Q: What does GGA-PBEsol give for the band of the umbrella of CH3 bonded to C (mixed with the wag of CH2 bonded to C and N; 3 modes per cell) at the reacting site after the step N-H* + Hf(NEtMe)4 → N-Hf(NEtMe)3* + HNEtMe on Si(100)-(2×1) surface made up of H–Si–Si–NH2 dimers with all NH2 groups on one side of the row (supercell cross-section 1.2 nm²) (remark: the product may have lower forms)?
A: The mean harmonic wavenumber weighted by IR intensity is 1321 cm⁻¹.